First-principles data

We ran PBEsol on HSE06 geometries on W at the Hf position in polar orthorhombic HfO2 (Pca2_1) (charge 0, spin 1, about C1 symmetry, nucleus: Hf with 7 O at 2.04 to 2.24 Å, 3.43 Å from the atom with the most spin) (remark: hardly checked against measurements for such a metal; the electron may be partly the host's own; the isotropic part lacks core polarization) and found that its isotropic ¹⁷⁷Hf hyperfine coupling a is 13.1 MHz and its axial ¹⁷⁷Hf hyperfine coupling b (A∥ = a + 2b) is 0.27 MHz.
When the Mg-Ti pair (Mg_Hf–Ti_Hf) in Hf1 O4 Zr1 (Pc) (polar orthorhombic phase, Hf and Zr in alternate (001) planes, charge -1, spin 1/2, about C1 symmetry, nucleus: Hf with 7 O at 2.02 to 2.28 Å, 2.28 Å from the atom with the most spin) is calculated with HSE06 hybrid DFT (remark: this charge is never the stable one; the isotropic part lacks core polarization), the isotropic ¹⁷⁷Hf hyperfine coupling a is -14.7 MHz and the axial ¹⁷⁷Hf hyperfine coupling b (A∥ = a + 2b) is -0.76 MHz.